DFT results

[PBEsol ΔSCF on r2SCAN+rVV10 geometries] bare Co(0001), surface Co atom (bonded to 9 Co, and to 2 F of the adsorbate; 0.1 Å above the adsorbate-free surface's top heavy atom) beside the adsorbed product of the step WF5* → WF4* + F* (earlier: WF6 dissociates at its bond to F), coverage 1.19 per nm² (remark: its lab check passed, but had no case like this; the product may have lower forms; about the mean of a spin-split line): Co 2p3/2 relative binding energy (substrate line set to zero) = -0.15 eV
[r2SCAN ΔSCF on r2SCAN+rVV10 geometries] bare Mo(110), Co atom (bonded to H and 4 C, and to 3 Mo of the surface) of intact adsorbed dicobalt hexacarbonyl tert-butylacetylene, coverage 0.65 per nm² (remark: not checked against measurements; partly dissociated, with a bond stretched by over 18%; less sure for a transition metal in a compound): core-level Co 2p3/2 binding-energy shift (relative to Co bonded to 5 C and Co in gaseous CCTBA, after adding the adsorbate-free surface's work function) = -2.96 eV, initial-state part of the Co 2p3/2 shift (relative to Co bonded to 5 C and Co in gaseous CCTBA, after adding the adsorbate-free surface's work function) = -0.59 eV, final-state (screening) part of the Co 2p3/2 shift (relative to Co bonded to 5 C and Co in gaseous CCTBA, after adding the adsorbate-free surface's work function) = -2.37 eV
[RPBE ΔSCF on r2SCAN+rVV10 geometries] CoSi2(111) without adsorbates, its outer trilayer consisting of one Co plane between two Si planes, surface Co atom (bonded to 7 Si, and to O and Ru of the adsorbate; 0.7 Å below the adsorbate-free surface's top heavy atom) beside reacted RuO4 (split into O3Ru (on Co and Si) and O (on Co and Si)), coverage 0.91 per nm² (remark: its lab check passed, but had no case like this; other products may be lower): Co 2p3/2 relative binding energy (substrate line set to zero) = -0.47 eV
[HSE06 ΔSCF on r2SCAN+rVV10 geometries] bare β-Si3N4(0001), Co atom (in C12H9Co2O6; bonded to 5 C and Co; one of 2 alike) of reacted dicobalt hexacarbonyl tert-butylacetylene (split into C12H9Co2O6 (on N and Si) and H (on N)), coverage 0.67 per nm² (remark: not checked against measurements; the surface is metastable, as it has a lower form; other products may be lower; less sure for a transition metal in a compound): core-level Co 2p3/2 binding-energy shift (relative to Co bonded to 5 C and Co in gaseous CCTBA) = -0.75 eV
[PBEsol ΔSCF on r2SCAN+rVV10 geometries] bare (101) surface of anatase TiO2, Co atom (bonded to 7 C) of intact adsorbed CoCp(CO)2, coverage 0.86 per nm² (remark: not checked against measurements; less sure for a transition metal in a compound): ΔBE(Co 2p3/2) relative to Co coordinated to 7 C in gaseous CoCp(CO)2 = -0.23 eV
[PBEsol ΔSCF on r2SCAN+rVV10 geometries] pristine (-111) facet of m-HfO2, Co atom (in C11H10Co2O5; bonded to 4 C and Co, and to O of the surface) of the adsorbed product of the step CCTBA → CO* + C11H10Co2O5* (CCTBA dissociates at its Co-C bond), coverage 0.76 per nm² (remark: not checked against measurements; the product may have lower forms; less sure for a transition metal in a compound): core-level Co 2p3/2 binding-energy shift (relative to Co bonded to 5 C and Co in gaseous CCTBA) = -0.95 eV
[HSE06 ΔSCF on r2SCAN+rVV10 geometries] bare Ge(100), with buckled dimers (p(2×2)), Co atom (bonded to 5 C and Co, and to Ge of the surface) of intact adsorbed dicobalt hexacarbonyl tert-butylacetylene, coverage 0.78 per nm² (remark: not checked against measurements; partly dissociated, with a bond stretched by over 18%; less sure for a transition metal in a compound): core-level Co 2p3/2 binding-energy shift (relative to Co bonded to 5 C and Co in gaseous CCTBA) = -1.66 eV
[HSE06 ΔSCF on r2SCAN+rVV10 geometries] bare GaN(10-10), Co atom (bonded to 7 C, and to Ga of the surface) of intact adsorbed CoCp(CO)2, coverage 1.01 per nm² (remark: not checked against measurements; less sure for a transition metal in a compound): ΔBE(Co 2p3/2) relative to Co coordinated to 7 C in gaseous CoCp(CO)2 = -0.83 eV